Task: estimate the r2SCAN+rVV10 result for InAlN2 (space group Pna21).
Answer: volume 12.7 Å³ per atom